| Formula | Symmetry | System | Method | net spin magnetic moment per cell [Bohr magnetons] | Largest single-site spin moment (m_max) [Bohr magnetons] |
|---|---|---|---|---|---|
| C3N | Cmmm | S substituting for N, 12.5% S | rVV10 | 0.944 | 0.353 |